{"compound": "diamond cubic Si", "space_group": "Fd-3m", "system": "B on Si's site next to interstitial Mn, charge 0, spin 2, about Cs symmetry, nucleus: Si with 4 Si at 2.36 to 2.41 Å and 1 Mn at 2.76 Å, 2.76 Å from the atom with the most spin", "method": "DD-PBE0 on HSE06 geometries", "remark": "the isotropic part lacks core polarization", "²⁹Si Fermi contact term [MHz]": -5.23, "anisotropic HF interaction constant b for ²⁹Si (defined by A∥ = a + 2b) [MHz]": -1.63}